Computed values

formula, space group, theory, remark, "energy of mixing ΔE_mix (reference states: YPO₄ and YAsO₄, both in space group P6222) [meV/atom]"
Y3AsP2O12, C222, SCAN, doubtful: it includes the strain energy of another functional's geometry, 1.635